First-principles data

| Formula | Symmetry | Case | Method | Remark | Surface formation energy [J m⁻²] |
|---|---|---|---|---|---|
| (11-20) hexagonal strontium aluminum silicide SrAlSi surface | P-6m2 | 4.2 Å slab | DFT (r2SCAN) | - | 0.99 |
| (110) tetragonal intermetallic TiCo2Al surface | P4/mmm | 6.2 Å slab | MACE-MPA-0 (machine-learned potential) | - | 1.89 |
| (110) CsCl-type RhIn surface | - | 13.5 Å slab | WC | doubtful: it includes the strain energy of another functional's geometry | 1.22 |
| (001) monoclinic GeSiO4 surface | P21 | 21.1 Å slab | DFT-PBEsol | - | 1.58 |
| (110) tetragonal CrB surface | - | 4.1 Å slab | DFT (r2SCAN) | - | 3.02 |
| ZrCuSiAs | P4/nmm | (100) surface, 9.1 Å film | DFT (r2SCAN) | doubtful: it includes the strain energy of another functional's geometry | 1.75 |
| Ba2CaB2O6 | C2/m | (100) surface, 12.6 Å film | PW91 | doubtful: it includes the strain energy of another functional's geometry | 0.76 |
| (11-20) trigonal tantalum niobium nitride TaNbN surface | P3m1 | 6.2 Å slab | SevenNet-0 (machine-learned potential) | - | 2.14 |